Computed values

We ran HSE06 on SnCuAgTi [F-43m] and found that its density of states within about 0.2 eV of the Fermi energy is 0.422 states/eV per atom and its average vF is 5.391 10⁵ m/s.
We ran r2SCAN on ZnPtZr [P-62m] and found that its density of states within about 0.2 eV of the Fermi energy is 0.591 states/eV per atom, its Hill-averaged shear modulus GH is 54.35 GPa, its Young's modulus E in the Hill approximation is 146.5 GPa, its C11 is 239.8 GPa, its C12 is 130.6 GPa and its C13 is 134.0 GPa.